DFT results

ZrTi2Cu [P4/mmm] / DFT-r2SCAN / energy of formation 0.0 eV per atom
Cu3Ni(OH)6Br2 [R-3m] / r2SCAN+U / energy of formation -1.0 eV per atom